Compound  Symmetry  Functional  Result
triclinic ZnVP<sub>2</sub>O<sub>7</sub>  P-1, triclinic  r2SCAN+U shifted to the HSE06 gap  index of refraction at 589 nm for light polarized 38° from the c-axis 1.71; refractive index n at 30° from [010] (λ = 589 nm) 1.74; refractive index at 589 nm for light polarized at 33° to a 1.76
NaScGeTe3  P21/m  r2SCAN+rVV10  atomic volume 29.6 Å³ per atom
monoclinic YAgZn  C2/m, monoclinic  DFT (r2SCAN)  real permittivity ε′ at 633 nm -9.4; absorptive part ε<sub>2</sub> of the complex permittivity for 633 nm light 11
hexagonal Ti<sub>10</sub>Al<sub>3</sub>Sb<sub>3</sub>  P-62m, hexagonal  DFT (r2SCAN)  ρλ figure of merit along the worst transport axis 32.5 ×10⁻¹⁶ Ω m²
orthorhombic WIr<sub>2</sub>Al<sub>8</sub>  Immm, orthorhombic  DFT (r2SCAN)  relative change in magnetic moment per unit volumetric strain, (dM/M)/(dV/V) 0.79; K 163 GPa
monoclinic Pt<sub>2</sub>AuBi<sub>8</sub>  C2/m, monoclinic  r2SCAN+rVV10  average QTAIM charge of Pt -0.84 e; average QTAIM charge of Au -0.53 e; average QTAIM charge of Bi 0.28 e
tetragonal Mg<sub>5</sub>Zn<sub>2</sub>Sn  I4/mcm, tetragonal  DFT (r2SCAN)  plasma energy 5.14 eV; rms Fermi velocity ⟨v_F²⟩^(1/2) 7.58 ×10⁵ m/s; figure of merit ρ<sub>0λ</sub> 15.4 ×10⁻¹⁶ Ω m²; minimum plasma energy ħω_p 5.01 eV; Drude plasma energy (maximum over directions) 5.38 eV; resistivity scaling figure of merit ρλ for the best axis 14.5 ×10⁻¹⁶ Ω m²
tetragonal Ca<sub>2</sub>Pd<sub>5</sub>Zn<sub>2</sub>Bi  P4/mbm, tetragonal  DFT (r2SCAN)  Pd 4d electron count per atom (filled states) 9.6; occupied Pd 4d band center relative to the Fermi level -3.15 eV; Zn 3d electron count per atom (filled states) 10; occupied Zn 3d band center relative to the Fermi level -7.69 eV; Bi 6s electron count per atom (filled states) 1.8; occupied Bi 6s band center relative to the Fermi level -11.24 eV
hexagonal Sr<sub>6</sub>FeN<sub>5</sub>  P6<sub>3</sub>/mcm, hexagonal  DFT (r2SCAN)  magnetization M 0.00 Bohr magnetons per atom
hexagonal TaWGe  P-62m, hexagonal  DFT (r2SCAN)  λ at the reflectance dip 420 nm; R at the reflectance dip 49 %
tetragonal BaPtBr<sub>4</sub>  I-4m2, tetragonal  r2SCAN+rVV10 shifted to the HSE06 gap  refractive index n (λ → ∞) 1.90; high-frequency dielectric constant ε<sub>∞</sub> 3.61; index of refraction at 589 nm 1.95; double refraction at long wavelengths 0.237; double refraction for 589 nm light 0.270; V-number 22
trigonal InAl<sub>2</sub>Ge<sub>2</sub>  P-3m1, trigonal  DFT (r2SCAN)  avg. Bader vol. (In) 22.9 Å³; avg. Bader vol. (Al) 10.1 Å³; avg. Bader vol. (Ge) 31.9 Å³
rhombohedral Sc<sub>3</sub>C<sub>2</sub>  R-3c, rhombohedral  DFT (r2SCAN)  avg. Bader vol. (Sc) 11.4 Å³; avg. Bader vol. (C) 21.0 Å³
trigonal PuCu<sub>2</sub>P<sub>2</sub>  P-3m1, trigonal  DFT (r2SCAN)  magnetization M 0.00 Bohr magnetons per atom
Mg6IrAg2  P-3m1  DFT (r2SCAN)  unscreened plasma energy of the conduction electrons 6.20 eV; lowest bare plasma energy over all polarisations 6.01 eV; first (lowest) plasmon energy 10.92 eV; negative of the ratio of the real to the imaginary part of the permittivity at 633 nm 0.91; solar absorptance of an opaque sample 26 %; visible light transmission (VLT) through a 10 nm film 24 %
trigonal Mg<sub>6</sub>Rh<sub>2</sub>Cu  P-3m1, trigonal  DFT (r2SCAN)  L* value 77; CIE 1976 a* coordinate 2; CIELAB b* -3; CIELAB chroma 4